Computed values

hexagonal BN, point defect Si_{B}, at the measured lattice, charge +1
functional: r2SCAN meta-GGA
remark: such values missed their lab check, which had only other elements
initial-state B 1s binding-energy shift from the perfect crystal (mean over 6 atoms 2.7 Å from the defect's centre, the lower in value of 2 sorts there): 0.96 eV
initial-state B 1s binding-energy shift from the perfect crystal (one atom 2.7 Å from the defect's centre, the higher in value of 2 sorts there): 1.72 eV
initial-state B 1s binding-energy shift from the perfect crystal (mean over 2 atoms 2.8 Å from the defect's centre): 1.71 eV

cubic BAs (space group F-43m), vacancy of B next to interstitial H, charge -2
functional: r2SCAN meta-GGA
remark: such values missed their lab check, which had only other elements
initial-state B 1s binding-energy shift from the perfect crystal (mean over 3 atoms 3.1 Å from the defect's centre): -0.64 eV
initial-state B 1s binding-energy shift from the perfect crystal (mean over 6 atoms 3.4 Å from the defect's centre): -0.95 eV
initial-state B 1s binding-energy shift from the perfect crystal (one atom 3.6 Å from the defect's centre): -0.93 eV
initial-state B 1s binding-energy shift from the perfect crystal (mean over 2 atoms 3.7 Å from the defect's centre): -0.94 eV